Calculated properties

Formula, Symmetry, System, Functional, Remark, Result
LaYMo2N6, #6, +1.2% [001] uniaxial strain, PBEsol, doubtful, average ε∞ 8.138; isotropically averaged refractive index n(λ → ∞) 2.853
zincblende MgTe, -, -, PBEsol, -, average ε∞ 5.602; isotropically averaged refractive index n(λ → ∞) 2.367; extraordinary minus ordinary refractive index 0.000
Cs2Ge2TeSeS4, #1, -, r2SCAN, -, average ε∞ 4.071; isotropically averaged refractive index n(λ → ∞) 2.018
SrSnO3, Imma, -, AM05, -, average ε∞ 4.260; isotropically averaged refractive index n(λ → ∞) 2.064
Cs2Ac2SeS3, #6, -, PBEsol, -, average ε∞ 4.758; isotropically averaged refractive index n(λ → ∞) 2.181
Ca3MgC6, #6, -, r2SCAN, -, average ε∞ 5.718; isotropically averaged refractive index n(λ → ∞) 2.391
AlGaP2, #31, -, r²SCAN+D3(BJ), -, average ε∞ 7.972; isotropically averaged refractive index n(λ → ∞) 2.824
CsKSb2SSe3, #1, -, PBEsol, -, average ε∞ 5.841; isotropically averaged refractive index n(λ → ∞) 2.417